Ca2Ru7O18 [P-1] by r²SCAN => mean net atomic charge of Ca from Bader analysis 1.68 e, mean net atomic charge of Ru from Bader analysis 2.01 e, mean net atomic charge of O from Bader analysis -0.97 e